Relaxed structures from a DFT study of an O vacancy near the interface of Al2O3 on In-terminated InAs(001)

They can include metastable forms and reference structures, such as a clean host or a free molecule. Learned potentials proposed many of the starting structures, and made any amorphous part.

A periodic cell (Al124As80H4In96O207, charge +2), relaxed in HSE06:
511
Lattice="12.2171 12.2171 0 -12.2171 12.2171 0 -0.1269 -0.2775 28.9809" pbc="T T T"
O -2.075 10.024 0.028
In 3.342 17.665 0.023
In -9.539 12.384 0.343
In 2.706 12.401 0.324
In 6.376 8.707 0.478
In -0.23 21.201 0.505
In -3.298 6.156 0.586
In -5.929 8.813 0.555
In -0.28 9.032 0.561
In 9.309 11.769 0.644
In -6.081 15.217 0.648
In -3.203 18.348 0.592
In -2.948 11.84 0.67
In 6.178 15.237 0.681
As 1.399 4.237 1.427
As 1.433 16.41 1.442
As 4.468 7.336 1.622
As 4.464 19.539 1.667
As 1.472 10.588 1.788
As 1.463 22.781 1.79
As 10.745 13.546 1.892
As -1.455 13.578 1.897
As -7.83 13.699 1.873
As 4.42 13.689 1.87
As -4.797 10.636 2.022
As 7.448 10.566 1.98
As -1.605 7.418 2.105
As -4.655 16.805 2.111
As -1.55 19.639 2.114
As 7.561 16.811 2.178
In 3.022 8.967 3.204
In 3.009 21.174 3.227
In 2.852 3.027 3.324
In 0.066 5.805 3.25
In 2.873 15.207 3.342
In 0.103 17.999 3.251
In -3.176 9.047 3.441
In 0.028 12.066 3.449
In 5.926 12.121 3.421
In -3.058 15.147 3.366
In 9.165 15.127 3.383
In -3.148 21.249 3.445
In 0.029 24.273 3.449
In 5.911 6.045 3.473
In -6.329 12.164 3.46
In 5.906 18.27 3.524
As 1.509 7.44 4.783
As 1.51 19.646 4.805
As -1.501 4.404 4.888
As 4.411 4.453 4.921
As 7.517 7.529 4.946
As -7.771 10.491 4.875
As 4.463 10.484 4.862
As -1.591 10.564 4.911
As -10.731 13.643 4.93
As -4.657 13.636 4.872
As 1.486 13.635 4.946
As 7.564 13.606 4.868
As -1.5 16.626 4.879
As 4.406 16.658 4.943
As -1.579 22.771 4.921
As -4.705 7.547 4.97
In -0.061 8.948 6.342
In -3.11 18.162 6.348
In -3.115 5.945 6.35
In 2.991 12.046 6.408
In -9.24 12.057 6.416
In -3.153 12.083 6.416
In 9.072 12.07 6.421
In -6.206 15.142 6.399
In 6.019 15.127 6.393
In -0.056 21.158 6.36
In -0.077 2.88 6.47
In 2.951 5.998 6.465
In 6.021 9.048 6.46
In -6.207 9.064 6.476
In -0.08 15.104 6.468
In 2.955 18.212 6.484
As -1.608 7.456 7.906
As 1.433 10.515 7.886
As -7.702 13.581 7.935
As 4.519 13.575 7.932
As -4.655 16.664 7.901
As 7.561 16.657 7.901
As -1.607 19.664 7.917
As 1.435 22.732 7.898
As 1.434 4.431 7.97
As 4.528 7.488 7.971
As -4.675 10.585 7.981
As 7.548 10.566 7.976
As -1.643 13.603 7.959
As 10.582 13.591 7.963
As 1.425 16.654 7.976
As 4.527 19.71 7.984
In -3.146 8.985 9.432
In 3.004 9.06 9.424
In -0.103 12.035 9.412
In 2.974 15.109 9.44
In -3.146 21.191 9.441
In 3.007 21.281 9.443
In -0.104 24.241 9.429
In -0.147 5.904 9.475
In -6.192 12.104 9.528
In 6.031 12.093 9.514
In -9.248 15.101 9.454
In -3.171 15.144 9.466
In 9.047 15.133 9.46
In -6.173 18.142 9.485
In -0.138 18.128 9.5
In 6.05 18.146 9.487
As 1.478 7.458 10.843
As -1.62 10.527 10.94
As 1.402 13.592 10.944
As 1.487 19.682 10.872
As 1.405 1.359 10.963
As -4.643 7.462 11.008
As -7.745 10.589 11.034
As 4.468 10.586 11.016
As 7.543 13.646 11.034
As -4.676 13.664 11.043
As -7.704 16.581 10.998
As 4.511 16.585 10.992
As -4.652 19.668 11.013
As -1.61 22.715 10.952
As -1.658 4.375 11.057
As -1.658 16.598 11.072
In -0.003 8.984 12.333
In 2.919 5.92 12.399
In 9.088 12.049 12.449
In 2.955 18.159 12.422
In 0.011 21.199 12.383
In -6.208 8.994 12.494
In 5.98 8.976 12.48
In -3.122 12.082 12.463
In 2.955 12.182 12.514
In -0.142 2.789 12.553
In -3.122 5.966 12.59
In -9.285 12.143 12.551
In -0.119 15.023 12.557
In -6.23 15.108 12.642
In 5.993 15.109 12.619
In -3.121 18.192 12.606
As -1.4 7.48 13.892
As 4.33 7.491 13.93
As -4.73 10.64 13.929
As 1.38 10.592 13.915
As 7.48 10.593 13.916
As -1.397 19.683 13.929
As 1.42 4.386 13.974
As 1.431 16.626 13.984
As 4.409 19.693 13.954
As 1.378 22.786 13.99
As 10.631 13.399 14.148
As -1.565 13.43 14.168
As -7.769 13.557 14.208
As 4.461 13.565 14.195
As -4.761 16.726 14.178
As 7.46 16.717 14.163
In -3 9.145 15.139
In 9.194 9.12 15.175
In 8.728 14.739 15.314
In -3.457 14.774 15.35
In 3.132 3.184 15.528
In -0.006 5.924 15.514
In -9.26 9.151 15.489
In 2.907 9.204 15.463
In 3.19 15.46 15.507
In 5.713 5.964 15.581
In 0.002 18.126 15.563
H -4.005 7.723 15.654
In -0.205 11.669 15.7
In 5.887 11.809 15.679
In -6.323 11.853 15.713
In 5.797 18.187 15.655
H -3.931 19.858 15.716
In -0.239 23.913 15.757
O -5.014 13.525 15.993
O 7.167 13.49 15.992
O -1.217 9.91 16.242
O 4.696 10.04 16.169
O -7.477 10.055 16.158
O -1.249 22.119 16.273
O 3.995 4.929 16.444
O 4.047 17.182 16.464
O -1.336 5.091 16.72
O 6.337 7.509 16.87
O -1.266 17.385 16.893
O 1.366 6.67 17.011
O -5.831 7.509 16.984
O 1.431 18.885 16.984
Al 5.09 8.675 17.229
O 8.202 9.774 17.244
O -10.98 12.263 17.196
O 1.18 12.284 17.217
O 3.774 19.878 17.241
O 3.706 7.615 17.273
Al -7.061 8.729 17.255
O -3.882 9.804 17.263
O 2.412 14.823 17.346
O 2.318 2.595 17.372
O 1.779 9.625 17.435
O 8.943 14.823 17.353
O -3.278 14.865 17.402
O 1.777 21.809 17.443
Al 3.001 5.99 17.468
Al 3.067 18.248 17.521
O -2.462 7.707 17.561
Al 7.904 8.02 17.563
Al -4.247 8.077 17.567
O -0.788 1.582 17.68
O -4.091 5.265 17.692
Al -2.457 5.919 17.671
O -2.508 19.953 17.693
Al -1.469 9.182 17.822
Al 7.224 13.502 17.752
Al -4.938 13.565 17.754
O -0.729 14.028 17.795
Al -2.409 18.188 17.839
Al -1.445 21.368 17.848
O 5.995 12.203 17.918
O -6.193 12.293 17.93
Al 0.95 13.898 17.933
O -4.042 17.556 17.866
Al 0.89 1.62 17.963
Al 1.398 8.072 18.117
Al 1.397 20.255 18.114
Al -10.309 11.11 18.332
Al 1.852 11.132 18.366
O 8.634 12.614 18.413
O -3.539 12.674 18.435
Al 8.649 10.89 18.498
Al -3.526 10.951 18.521
Al 8.212 15.943 18.482
O -6.454 9.623 18.606
Al 9.962 13.897 18.608
Al -3.971 15.98 18.559
O 5.568 9.513 18.665
Al -2.212 13.963 18.694
O -5.485 15.017 18.701
O 6.715 14.961 18.684
O 10.409 10.604 18.794
O -1.768 10.655 18.786
O 2.531 4.886 18.921
O -0.188 8.478 18.874
O -8.764 11.442 18.929
O 2.649 17.1 18.947
O -0.182 20.631 18.887
Al 2.801 3.13 18.996
Al -7.082 11.228 18.99
Al 5.067 11.175 18.972
O 3.398 11.449 18.979
Al 2.964 15.357 18.961
O -4.577 7.663 19.327
O 7.442 7.71 19.296
O -2.325 5.86 19.421
O 5.542 17.315 19.386
O 2.366 19.595 19.411
O 2.309 7.436 19.483
O -6.735 17.389 19.488
O 1.48 2.131 19.648
O 1.628 14.344 19.601
O -2.211 18.079 19.591
O -3.055 2.939 19.786
Al -5.862 6.502 19.846
O -11.394 11.503 19.812
O -2.966 15.261 19.846
O -4.159 10.23 19.949
O 8.032 10.163 19.944
O 0.794 11.523 19.867
Al 6.379 6.505 20.008
Al 5.829 15.738 20.014
Al -6.449 15.761 19.968
Al -1.011 11.51 20.129
Al 11.241 11.478 20.086
O 4.259 14.847 20.082
O -8.043 14.904 20.065
O -0.679 3.508 20.208
Al 6.549 9.137 20.172
Al -5.626 9.187 20.214
O 10.654 13.117 20.215
Al 1.805 5.796 20.298
O -6.926 7.836 20.309
O -1.575 13.149 20.284
O 0.113 6.223 20.352
Al 1.981 17.942 20.42
O 0.236 18.348 20.379
Al -1.214 5.084 20.5
Al -0.581 7.895 20.544
O -0.629 15.571 20.538
Al -0.525 20.011 20.546
Al -1.067 17.204 20.567
Al 3.588 20.134 20.553
Al -3.262 6.75 20.675
Al 3.583 7.78 20.66
O 5.316 7.809 20.666
O -6.623 10.814 20.761
O 5.581 10.774 20.754
O -2.315 8.224 20.884
Al -3.076 18.75 21.009
O -2.273 20.316 21.012
Al 0.581 2.762 21.149
Al 0.904 15.023 21.056
Al -2.134 2.315 21.22
O -4.8 6.097 21.208
O -9.159 9.447 21.225
Al -10.575 12.131 21.32
O -4.725 18.295 21.347
O 3.137 6.252 21.41
O 3.073 9.315 21.355
Al 9.005 9.732 21.375
Al -3.269 9.776 21.423
Al 1.558 12.168 21.383
Al -2.077 14.59 21.358
O -1.584 10.567 21.525
O -5.63 15.817 21.522
O 6.736 15.779 21.542
O 3.165 18.715 21.51
O -1.557 22.733 21.469
O -8.828 12.337 21.605
O 3.318 12.303 21.623
Al -7.961 13.926 21.626
Al 4.265 13.864 21.635
O 1.797 16.448 21.576
O 1.632 4.251 21.677
O 5.957 13.279 21.652
O -2.205 5.652 21.833
O -6.283 13.391 21.752
O -4.817 8.807 21.921
Al -8.053 10.683 21.921
Al 4.107 10.673 21.886
O 0.362 20.493 21.934
O 0.283 8.318 21.973
O 7.522 8.764 22
O -2.072 17.596 21.98
O 1.052 1.328 22.122
O 0.872 13.621 22.108
Al 6.625 11.712 22.233
O 8.321 11.166 22.298
Al -5.57 11.845 22.301
O -3.402 13.871 22.305
Al 3.459 4.866 22.4
O 0.894 10.943 22.448
O -3.922 11.182 22.362
O 8.84 13.918 22.378
O 0.902 23.137 22.374
O -0.892 2.724 22.48
Al 1.674 9.334 22.528
Al 1.731 21.563 22.462
Al 7.114 14.372 22.569
Al -5.118 5.159 22.653
Al -5.043 14.547 22.699
O -8.439 15.254 22.748
Al -5.303 17.267 22.691
O 3.895 14.919 22.935
O 5.132 5.135 23.046
O -1.169 15.22 22.997
O 5.333 17.371 22.993
Al 4.108 18.635 22.967
Al -0.721 22.944 23.032
Al -0.754 10.806 23.081
O 5.384 10.869 23.148
O -7.331 7.934 23.152
O -6.799 10.973 23.185
Al 1.075 4.525 23.443
Al -5.626 8.17 23.377
Al 9.025 12.39 23.429
Al 1.699 16.79 23.377
O 0.313 17.83 23.433
O -3.732 4.417 23.49
O -0.137 5.701 23.485
Al 7.111 8.111 23.51
Al -3.195 12.426 23.455
O 10.9 12.37 23.474
O -1.322 12.458 23.509
O -4.166 16.162 23.498
Al -0.036 1.525 23.578
Al -2.035 5.342 23.606
O -9.164 10.421 23.575
O 3.041 10.362 23.629
Al -1.405 17.155 23.609
Al -0.079 13.916 23.662
Al -0.067 7.578 23.815
O -4.97 12.84 23.829
O 7.189 12.758 23.761
Al 0.136 19.686 23.779
O 1.85 20.471 23.796
O -4.951 6.628 23.949
O 1.749 8.228 23.86
Al 4.863 15.939 23.921
O 2.618 5.233 23.983
O -4.991 18.707 24.038
Al -7.45 15.923 24.097
O 2.989 17.82 24.094
O -0.661 21.594 24.147
O -0.692 9.437 24.183
O -6.118 14.888 24.231
O 6.447 15.065 24.152
O -1.607 18.947 24.232
O 0.844 3.052 24.31
O -1.91 6.993 24.321
O 1.173 15.361 24.271
Al -7.932 11.327 24.437
Al 4.308 11.266 24.447
O 6.643 9.058 24.901
O 8.969 11.329 24.943
O -5.613 9.075 24.982
Al -9.543 9.213 25.046
O -3.246 11.331 24.969
O -7.792 12.916 25.046
O 4.511 12.864 25.025
Al -3.902 3.625 25.075
Al 2.661 9.171 25.062
O 0.685 0.815 25.223
O 0.678 13.12 25.233
Al -3.849 15.838 25.178
O -2.172 4.223 25.263
Al 6.54 13.475 25.308
O -2.153 16.444 25.26
Al -5.74 13.486 25.362
Al 3.293 5.934 25.517
O 3.696 7.703 25.527
Al -4.709 10.482 25.544
Al 7.528 10.478 25.533
O 4.495 4.596 25.611
O 4.556 16.627 25.553
Al -4.963 6.381 25.73
O 0.32 7.575 25.684
O 0.453 19.775 25.66
O 4.266 10.1 25.785
O -7.979 10.182 25.767
Al 3.704 18.241 25.787
O 3.529 20.057 25.785
Al 1.249 2.399 25.894
Al -0.249 9.308 25.931
O -4.056 14.241 25.928
O 8.216 14.217 25.861
Al 1.374 14.676 25.877
Al -4.865 18.553 25.886
Al -0.191 21.499 25.881
O 1.454 10.15 26.028
Al -1.663 19.112 25.97
O 1.461 22.378 26.006
O -4.96 4.614 26.147
Al -1.879 6.965 26.064
Al -7.042 8.481 26.116
Al 5.227 8.414 26.199
O -5.783 11.743 26.206
O 6.465 11.705 26.197
O -4.97 16.796 26.216
O -6.598 6.763 26.301
Al -11.504 11.76 26.445
Al 0.71 11.796 26.43
O -3.383 19.279 26.414
O -0.805 23.132 26.435
O -3.587 7.122 26.529
O -0.813 10.952 26.455
Al -2.504 11.189 26.584
Al 9.732 11.159 26.561
Al -8.152 13.59 26.634
Al 4.133 13.562 26.606
O -9.45 14.641 26.629
O 5.949 6.927 26.654
O 5.685 14.389 26.669
Al -1.336 4.054 26.801
O -6.614 14.447 26.752
O 2.803 14.551 26.763
Al -6.585 16.237 26.831
Al 5.703 16.162 26.781
Al -1.278 16.269 26.815
O -1.561 8.488 26.925
O 8.462 9.92 26.893
O -1.447 20.646 26.875
O 0.169 3.159 27.017
O -0.873 5.749 27.013
O 2.268 5.752 26.962
O -3.811 10.012 26.975
O 0.202 15.339 26.977
O -0.687 17.92 26.954
Al 0.702 6.631 27.139
Al -7.102 10.971 27.12
Al 5.141 10.96 27.122
O 2.472 17.922 27.066
Al 0.895 18.826 27.108
Al -3.49 14.026 27.631
Al 8.725 14.011 27.593
O -6.691 9.369 27.696
O 5.543 9.388 27.727
O -8.187 12.171 27.748
O 4.062 12.154 27.732
O -2.723 12.446 27.736
O 9.456 12.407 27.709
Al -3.049 20.759 27.73
Al -3.157 8.618 27.819
O -2.155 2.907 27.873
O -2.134 15.133 27.861
O -11.228 12.622 27.989
O 0.983 12.593 28.005
H -3.098 5.05 28.119
H -2.899 17.32 28.101
O 5.066 16.443 28.398
O -7.232 16.481 28.439
O 0.901 7.606 28.516
O 0.984 19.784 28.512
In -0.276 2.119 28.832
O 7.532 13.911 28.811
In -0.244 14.298 28.798
In 3.137 5.246 28.937
O -4.669 13.891 28.862
O -4.14 19.914 28.878
O -2.14 21.929 28.925
O -4.241 7.757 28.965

A periodic cell (Al124As80H4In96O207, charge +1, net moment 1 μB), relaxed in HSE06:
511
Lattice="12.2171 12.2171 0 -12.2171 12.2171 0 -0.1269 -0.2775 28.9809" pbc="T T T"
In 3.326 17.667 0.028
In 3.305 5.46 0.056
In -9.542 12.365 0.336
In 2.681 12.387 0.317
In 6.364 8.717 0.485
In -5.899 8.799 0.513
In -0.251 21.199 0.494
In -3.281 6.155 0.584
In -0.287 9.063 0.587
In -2.957 11.821 0.607
In -6.062 15.169 0.566
In -3.212 18.348 0.59
In 9.303 11.767 0.659
In 6.157 15.243 0.689
As 1.421 16.403 1.441
As 1.405 4.209 1.474
As 4.478 7.333 1.653
As 4.482 19.545 1.652
As 1.476 10.59 1.819
As 1.454 22.773 1.789
As -1.465 13.543 1.88
As 10.755 13.544 1.895
As -7.822 13.697 1.854
As 4.402 13.684 1.867
As -4.777 10.615 1.999
As 7.439 10.569 1.993
As -1.598 7.421 2.114
As -4.666 16.77 2.069
As -1.557 19.638 2.118
As 7.565 16.817 2.17
In 3.027 8.963 3.226
In 0.106 18 3.242
In 3.019 21.173 3.212
In 2.875 3.004 3.346
In 0.072 5.805 3.267
In -3.054 15.139 3.341
In 2.87 15.217 3.337
In 5.917 12.131 3.422
In -6.313 12.159 3.43
In 9.169 15.127 3.371
In -3.148 21.249 3.447
In 5.937 6.023 3.47
In -3.169 9.046 3.452
In 0.029 12.075 3.461
In 5.914 18.281 3.516
In 0.031 24.27 3.451
As 1.512 7.44 4.801
As 1.519 19.647 4.797
As -1.503 4.402 4.891
As 4.427 4.45 4.931
As 7.525 7.52 4.947
As -7.756 10.493 4.861
As 4.468 10.49 4.873
As -1.586 10.566 4.921
As -10.725 13.631 4.941
As -4.648 13.63 4.86
As 7.565 13.614 4.866
As -1.499 16.62 4.867
As 4.413 16.666 4.936
As -1.578 22.771 4.925
As -4.7 7.55 4.977
As 1.491 13.644 4.951
In -3.098 18.157 6.345
In -3.111 5.948 6.356
In -0.055 8.955 6.356
In -9.224 12.049 6.414
In -3.148 12.089 6.42
In 2.994 12.056 6.414
In 9.075 12.078 6.42
In -6.19 15.136 6.398
In 6.024 15.137 6.393
In -0.046 21.158 6.354
In -0.069 2.882 6.471
In 2.963 5.997 6.473
In 6.031 9.048 6.46
In -6.201 9.073 6.477
In -0.079 15.11 6.469
In 2.96 18.214 6.482
As -1.605 7.459 7.913
As 1.438 10.527 7.894
As -7.691 13.58 7.932
As 4.526 13.585 7.934
As -4.644 16.664 7.901
As 7.564 16.663 7.907
As -1.596 19.666 7.912
As 1.444 22.732 7.896
As 1.44 4.432 7.974
As 4.536 7.496 7.976
As -4.667 10.59 7.987
As 7.555 10.573 7.978
As -1.636 13.607 7.964
As 10.586 13.597 7.965
As 1.433 16.652 7.978
As 4.532 19.717 7.982
In -3.136 8.993 9.443
In -9.201 9.072 9.444
In 3.017 9.076 9.428
In -0.096 12.046 9.425
In -3.127 21.201 9.437
In -0.093 24.247 9.426
In -0.141 5.908 9.481
In -6.18 12.114 9.533
In 6.041 12.107 9.518
In -9.235 15.101 9.452
In -3.161 15.15 9.473
In 2.981 15.109 9.454
In 9.054 15.142 9.467
In -0.135 18.126 9.496
In -6.159 18.15 9.483
In 6.053 18.156 9.492
As 1.484 7.473 10.833
As 1.496 19.679 10.857
As 1.413 1.365 10.963
As -4.639 7.471 11.013
As -1.611 10.536 10.952
As -7.736 10.601 11.035
As 4.478 10.606 11.022
As 1.411 13.595 10.967
As -4.667 13.673 11.049
As 7.553 13.66 11.044
As -7.689 16.584 10.988
As 4.522 16.589 10.999
As -4.63 19.677 11.004
As -1.6 22.731 10.956
As -1.653 4.383 11.067
As -1.652 16.604 11.08
In 0.015 8.995 12.342
In 2.941 5.941 12.375
In 2.953 18.16 12.419
In 0.017 21.19 12.364
In -6.198 9.011 12.5
In 6.016 9.001 12.467
In -3.114 12.093 12.476
In 9.106 12.073 12.466
In 2.961 12.182 12.547
In -0.126 2.799 12.559
In -3.121 5.978 12.603
In -9.262 12.169 12.554
In -0.117 15.029 12.575
In -6.21 15.13 12.648
In 6.009 15.125 12.64
In -3.121 18.196 12.615
As -1.398 7.498 13.889
As 4.36 7.514 13.882
As 1.408 10.566 13.949
As 7.492 10.624 13.922
As -4.731 10.66 13.94
As -1.394 19.698 13.923
As 4.391 19.719 13.93
As 1.423 4.429 13.954
As 1.42 16.651 13.997
As 1.418 22.76 13.963
As -1.566 13.44 14.188
As 10.652 13.42 14.176
As -7.766 13.602 14.211
As 4.458 13.603 14.211
As 7.468 16.737 14.191
As -4.763 16.752 14.201
In -3.008 9.152 15.148
In 9.203 9.142 15.176
In -3.461 14.794 15.373
In 8.762 14.777 15.364
In 3.154 3.274 15.51
In -0.012 5.943 15.514
In -9.271 9.142 15.532
In 2.934 9.155 15.501
In 3.178 15.498 15.529
In 5.689 6.016 15.591
H -3.99 7.72 15.644
In -0.009 18.157 15.581
In 5.755 18.221 15.633
In -0.202 11.658 15.701
In -6.335 11.886 15.718
In 5.897 11.86 15.688
H -3.908 19.888 15.715
In -0.205 23.858 15.697
O 7.193 13.522 16
O -5.026 13.552 16.01
O -7.478 10.081 16.137
O 4.724 10.088 16.128
O -1.226 9.91 16.256
O -1.242 22.116 16.281
O 3.986 5.003 16.475
O 4.021 17.229 16.488
O -1.328 5.119 16.745
O -5.831 7.541 16.942
O 6.373 7.555 16.859
O -1.266 17.412 16.918
O 1.369 6.717 16.975
O 1.411 18.935 17
O 3.752 7.687 17.122
Al 5.143 8.745 17.195
Al -7.052 8.761 17.236
O -11.054 12.286 17.202
O 1.155 12.301 17.221
O 3.768 19.926 17.194
O 2.348 2.623 17.325
O -3.878 9.806 17.279
O 8.229 9.813 17.259
O 2.389 14.841 17.352
O -3.299 14.89 17.422
O 8.909 14.855 17.409
Al 3.008 6.088 17.537
O 1.755 9.637 17.47
O 1.732 21.846 17.477
O -2.475 7.715 17.584
Al -4.259 8.073 17.588
Al 7.925 8.062 17.58
Al 3.046 18.304 17.558
Al -2.429 5.939 17.731
O -2.499 19.976 17.705
O -0.785 1.771 17.789
O -4.069 5.315 17.791
Al -1.51 9.202 17.841
Al -4.959 13.589 17.776
Al 7.247 13.551 17.766
O -0.754 14.054 17.807
Al 0.897 1.677 17.91
O 6.009 12.249 17.918
O -6.209 12.305 17.928
Al 0.924 13.914 17.938
O -4.037 17.58 17.902
Al -2.407 18.211 17.873
Al -1.46 21.408 17.873
Al 1.321 8.083 18.109
Al 1.358 20.291 18.148
Al -10.367 11.154 18.368
Al 1.84 11.157 18.373
O -3.558 12.692 18.447
Al -4.023 3.763 18.548
Al 8.648 10.934 18.524
Al -3.547 10.969 18.534
O 8.641 12.658 18.451
O -6.493 9.641 18.609
Al -3.997 16 18.585
O 5.57 9.566 18.654
Al -2.232 13.985 18.712
Al 9.957 13.958 18.704
O -5.498 15.029 18.739
O 6.7 14.991 18.717
O -1.789 10.675 18.8
O 10.41 10.652 18.81
Al 2.892 3.149 18.945
O 2.591 4.895 18.936
O -0.227 8.477 18.896
O -8.796 11.478 18.897
O 3.396 11.507 18.94
O -0.208 20.662 18.93
Al 5.067 11.228 18.969
Al -7.118 11.252 18.986
Al 2.935 15.373 18.969
O 2.625 17.117 18.955
O 2.405 7.373 19.31
O -4.631 7.708 19.323
O 7.446 7.747 19.291
O 5.534 17.35 19.424
O -6.714 17.398 19.447
O 2.395 19.6 19.382
O -2.22 5.891 19.474
O 1.556 2.138 19.573
O 1.6 14.361 19.605
O -2.198 18.13 19.625
O -3.047 3.023 19.846
Al -5.843 6.523 19.888
O 0.773 11.543 19.869
O -11.442 11.556 19.854
O -2.983 15.283 19.865
Al 6.384 6.521 19.969
O -4.179 10.242 19.957
O 8.027 10.197 19.958
Al -6.471 15.787 20.013
Al 5.798 15.763 20.038
Al -1.034 11.524 20.148
Al 11.186 11.526 20.14
O -8.022 14.882 20.055
O 4.227 14.876 20.095
Al -5.647 9.194 20.205
Al 6.545 9.164 20.187
O 0.205 6.207 20.324
O -1.594 13.166 20.301
O 10.598 13.16 20.302
Al 1.914 5.729 20.401
O -6.939 7.846 20.351
Al 1.97 17.949 20.436
O 0.235 18.385 20.404
O -0.719 3.417 20.474
Al -1.113 5.069 20.542
Al 3.553 7.927 20.509
O -0.651 15.597 20.55
O 5.276 7.825 20.56
Al -0.583 7.854 20.555
Al -1.065 17.236 20.597
Al -0.565 20.039 20.583
Al 3.572 20.156 20.575
O -6.669 10.844 20.75
O 5.555 10.821 20.744
Al -3.174 6.664 20.8
O -2.319 8.192 20.946
Al 0.788 2.811 21.002
Al -3.088 18.77 21.047
Al 0.877 15.031 21.063
O -2.313 20.344 21.065
O -4.759 6.082 21.229
O 3.012 9.431 21.233
O -9.202 9.466 21.237
Al -2.153 2.401 21.349
O -4.738 18.308 21.325
Al 8.944 9.737 21.422
Al -3.298 9.771 21.434
Al -10.683 12.208 21.381
Al 1.53 12.176 21.39
Al -2.103 14.611 21.376
O 1.66 4.256 21.528
O 3.068 6.555 21.514
O 10.609 10.541 21.508
O -1.615 10.561 21.531
O 3.142 18.734 21.522
O 3.283 12.339 21.622
O -8.93 12.371 21.601
O 6.696 15.793 21.565
O -5.668 15.861 21.573
O 1.776 16.456 21.579
O 5.901 13.305 21.687
O -6.302 13.409 21.733
Al -7.997 13.943 21.659
Al 4.22 13.9 21.654
O -2.136 5.562 21.868
O -4.846 8.821 21.927
Al -8.114 10.738 21.899
Al 4.081 10.717 21.866
O 0.315 8.293 21.953
O 7.381 8.792 21.959
O -2.076 17.618 22.007
O 0.335 20.525 21.958
O 0.79 1.429 22.082
O 0.846 13.629 22.114
Al 6.59 11.737 22.246
O 8.267 11.153 22.341
Al -5.605 11.868 22.282
O -3.433 13.887 22.311
O 8.752 13.877 22.341
O 0.867 10.941 22.439
O -3.961 11.196 22.356
O 0.848 23.192 22.423
Al 1.677 9.339 22.497
Al 1.689 21.614 22.486
Al 7.069 14.391 22.599
Al -5.109 5.144 22.686
Al -5.088 14.568 22.721
Al -5.255 17.307 22.721
O -1.274 2.994 22.921
O -8.555 15.026 22.88
O 3.82 14.964 22.942
Al 3.879 6.437 23.038
O -1.186 15.219 23.007
O 5.327 17.38 23.017
Al 4.096 18.637 22.975
O 5.184 5.259 23.078
Al -0.771 10.774 23.086
O 5.346 10.884 23.142
Al -0.781 23.005 23.075
O -7.355 7.935 23.188
O -6.85 11.01 23.162
Al 1.441 4.531 23.314
O 0.105 5.61 23.385
Al 6.722 8.094 23.406
Al -5.646 8.169 23.373
Al -3.223 12.438 23.44
Al 8.975 12.405 23.437
Al 1.695 16.782 23.388
O 0.316 17.835 23.443
O -3.762 4.326 23.513
O -1.34 12.441 23.505
O 10.838 12.441 23.486
O -4.134 16.176 23.499
Al -0.181 1.713 23.634
Al -1.798 4.966 23.564
O 3.011 10.355 23.596
O -9.208 10.461 23.587
Al -1.408 17.169 23.634
O 1.929 8.134 23.74
Al -0.106 13.906 23.666
Al 0.024 7.421 23.789
O 7.149 12.759 23.787
O -5.008 12.87 23.824
Al 0.132 19.698 23.796
O 1.83 20.502 23.806
O -4.955 6.625 23.932
Al -7.584 15.973 23.939
Al 4.819 15.951 23.936
O -4.938 18.759 24.003
O 2.766 5.488 24.067
O -0.635 9.362 24.138
O 2.979 17.826 24.104
O -6.17 14.978 24.232
O 6.357 15.035 24.18
O -0.688 21.637 24.17
O 1.01 3.127 24.265
O -1.737 6.745 24.286
O 1.153 15.361 24.286
O -1.587 18.956 24.259
Al 4.264 11.251 24.442
Al -7.957 11.35 24.435
O 6.573 9.047 24.911
O -3.26 11.329 24.937
O 8.937 11.329 24.944
O -5.63 9.084 24.965
O 4.45 12.844 25.04
Al -3.896 3.615 25.118
Al 2.654 9.124 25.056
Al -9.573 9.242 25.061
O -7.757 12.913 25.096
O 0.571 0.922 25.248
O 0.65 13.114 25.237
Al -3.848 15.847 25.177
O -2.178 4.183 25.343
Al -5.797 13.524 25.334
Al 6.504 13.467 25.325
O -2.148 16.452 25.275
Al 7.499 10.449 25.508
Al -4.722 10.49 25.525
O 4.454 4.541 25.6
O 0.516 7.572 25.648
O 3.668 7.672 25.626
O 4.516 16.62 25.576
Al 3.318 5.901 25.745
Al -5.001 6.352 25.699
O 0.456 19.813 25.682
O 4.229 10.078 25.772
O -7.99 10.195 25.759
Al 3.699 18.26 25.795
Al -4.845 18.583 25.831
O 3.492 20.08 25.807
Al 1.277 2.465 25.873
Al -0.225 9.242 25.883
O -4.077 14.25 25.915
O 8.181 14.214 25.895
Al 1.35 14.666 25.886
Al -0.21 21.535 25.893
Al -1.923 6.844 25.995
O 1.458 10.138 25.98
Al -1.658 19.129 25.991
O 1.434 22.44 26.003
Al -7.066 8.493 26.086
Al 5.237 8.407 26.19
O -5.769 11.745 26.215
O 6.436 11.684 26.191
O -4.957 16.821 26.198
O 7.222 16.816 26.158
O -6.634 6.764 26.257
O -0.812 10.888 26.402
Al -11.559 11.821 26.432
Al 0.696 11.761 26.403
O -3.375 19.279 26.445
O -0.842 23.161 26.448
O -3.609 7.082 26.468
Al -2.494 11.16 26.537
O 5.939 6.896 26.61
Al 9.688 11.162 26.557
Al 4.094 13.538 26.621
Al -8.142 13.593 26.671
O 5.646 14.362 26.7
O -9.474 14.592 26.709
O -1.554 8.393 26.803
O -6.597 14.442 26.797
O 2.765 14.527 26.795
Al 5.669 16.135 26.786
Al -6.573 16.236 26.776
Al -1.288 16.281 26.834
Al -1.32 4.049 26.86
O 8.437 9.905 26.884
O -3.795 9.98 26.925
O -1.445 20.66 26.905
O 0.197 3.187 27.031
O -0.847 5.752 27.012
O 0.185 15.335 26.993
O -0.675 17.929 26.96
O 2.261 5.716 27.124
Al 5.111 10.937 27.107
Al -7.093 10.974 27.108
O 2.468 17.934 27.076
Al 0.899 18.846 27.117
Al 0.705 6.656 27.16
Al -3.49 13.995 27.598
Al 8.718 14.009 27.617
Al -3.127 8.575 27.736
O -6.688 9.362 27.673
O 5.521 9.371 27.726
O 4.035 12.124 27.74
O -2.687 12.429 27.684
O 9.412 12.392 27.726
Al -3.07 20.754 27.73
O -8.174 12.16 27.772
O -2.13 2.871 27.908
O -2.154 15.121 27.857
O 0.951 12.546 27.992
O -11.256 12.609 28.011
H -3.038 5.055 28.117
H -2.844 17.327 28.115
O 5.05 16.442 28.407
O -7.207 16.481 28.41
O 0.876 7.689 28.496
O 0.987 19.78 28.539
In -0.244 2.095 28.826
O 7.534 13.937 28.844
In -0.273 14.261 28.779
O -4.213 7.739 28.91
O -2.179 9.729 28.915
O -4.63 13.798 28.869
O -4.16 19.91 28.887
O -2.171 21.92 28.946
